Calculated properties

Crystal, Space group, Case, Method, Remark, Result
(110)-oriented Li4CaN2 surface, I41/amd, 4.0-Å-thick slab, PBE+D3, -, calculated energy band gap 0.00 eV
(110)-oriented 3C-SiC surface, -, 6.2 Å thick hydrogen-passivated film, DFT-PBEsol, -, surface energy γ relative to the bulk crystal and gas-phase H2 -0.059 J/m²
ZnO, F-43m, "Al at the Zn position, 1 in every 16 substituted", PBE+D3(BJ), doubtful: it includes the strain energy of another functional's geometry, energy of substitution -2.69 eV
(110)-oriented Ti2AgIn surface, P4mm, 4.6-Å-thick slab, optB88-vdW, doubtful: it includes the strain energy of another functional's geometry, surface energy γ 1.22 J/m²
Sn2Si7C, P1, "neutral missing Sn atom (site 2 of 2), 30-atom supercell", DFT-PBEsol, -, mean radial shift ⟨Δr⟩ of the defect's first neighbours (negative if inward) -0.624 Å; largest host-atom relaxation distance 1.309 Å
LiAgCl2, P4/mmm, -, DFT-PBEsol, -, cell volume per atom 19.1 Å³ per atom
SnGeSiN4, Cm, -, HSE06@PBE, -, calculated maximum bandgap in the neighbourhood of the Fermi energy 2.135 eV; calculated HOMO-LUMO gap 2.135 eV
CaGa2P2, P63/mmc, "neutral interstitial H, 30-atom supercell", DFT-PBE, doubtful, net μ_spin per cell 0.379 Bohr magnetons; largest atomic spin magnetic moment 0.029 Bohr magnetons
(100)-oriented melilite-type La2Si3N4O3 surface, -, 3.9-Å-thick slab, DFT-PBEsol, -, calculated minimum direct band gap 2.705 eV
MoSSe, -, "P at the S position in a sheet, 8.33% P-doped", DFT-PBE, -, thickness between the outermost atoms 3.378 Å; average bond length at the dopant site (3 nearest neighbors) 2.397 Å; per-atom area change ΔA/A0 0.571 %
WSeS, -, isolated sheet, DFT-HSE06, -, calculated maximum bandgap in the neighbourhood of the Fermi energy 2.338 eV; calculated HOMO-LUMO gap 2.338 eV
PdNi2, P-3m1, -, DFT-PBEsol, -, cell volume per atom 12.0 Å³ per atom
Rh2O3(II)-type In2O3, -, "neutral missing O atom (site 1 of 2), 40-atom cell, O-rich growth conditions", SevenNet-l3i5 (machine-learned potential), -, defect formation energy 3.89 eV
(11-20)-oriented ordered NiS0.5Se0.5 surface, P-6m2, 3.5-Å-thick slab, DFT-PBEsol, -, density of states N(E) averaged over approximately EF ± 0.2 eV 1.023 states/eV per atom
LiCl, -, "(10-10) film, about 14 Å thick, with Br for the outermost Cl", GLLB-SC, -, calculated minimum direct band gap 8.774 eV
Si2CGe, Pmc21, "neutral Ge-on-Si antisite (site 1 of 2), 32-atom supercell", DFT-r2SCAN, -, density of states N(E) averaged over approximately EF ± 0.4 eV 0.078 states/eV per atom
(100)-oriented ordered FeGe0.5Si0.5 surface, P21, 4.6-Å-thick slab, DFT (LDA), -, work function φ 4.64 eV
(010)-oriented CoNiGeSi surface, Pmc21, 11.6-Å-thick slab, SevenNet-0 (machine-learned potential), -, surface energy γ 1.66 J/m²
MnSe, Fm-3m, "(001) surface, 13.1 Å film", RPBE, not the ground state, magnetic moment 2.24 μB per atom
In3GaSe4, Pm, -, MACE-MPA-0+D3(BJ) (machine-learned potential), without LO-TO splitting, highest optical phonon frequency at Γ 252 1/cm
(100)-oriented PtNiGe surface, I-4m2, 3.9-Å-thick slab, DFT-PBEsol, -, work function φ 4.90 eV
(11-20)-oriented CuPt-ordered Ga0.5Al0.5As surface, R3m, 10.1-Å-thick slab, DFT-HSE06, -, ionization energy 5.56 eV
(11-20)-oriented TiSiC2 surface, P63mc, 4.8-Å-thick slab, DFT-PBEsol, -, electron affinity (EA) 4.32 eV
cooperite (PtS), -, "P at the S position, -0.75% biaxial strain in the (001) plane, 1/16 doping", DFT-PBEsol, -, energy of substitution 0.59 eV